Task: estimate the rev-vdW-DF2 result for Ac4GeI4Si (space group P2/m, #10).
Answer: ΔE_mix vs. R-3m Ac2GeI2 and R-3m Ac2SiI2 -0.008 meV per atom